Computed values

Task: estimate the DFT (r2SCAN) result for Cl bound to the Ti vacancy in TiAlN2 (#141) (Cl surrounded by 6 N, 3 Ti and 1 Al, one Al atom leaving its own site for an Ti site).
Answer: smallest ħω of the three localized Cl modes in a rigid host lattice 40 meV, ħω_2 of Cl in the frozen host (ω_1 ≤ ω_2 ≤ ω_3) 46 meV and vibrational quantum hν of Cl in a rigid host (stiffest of three modes) 53 meV